First-principles data

Task: estimate the DFT-HSE06 result for In3GaBi4 (P-4m2).
Answer: ΔHf -0.05 eV/atom

Task: estimate the DD-r2SCANH result for CsNaSeF6 (P312) ((0001) biaxial strain, ε∥ = +2%, ε⊥ = 0).
Answer: computed min. direct gap 8.674 eV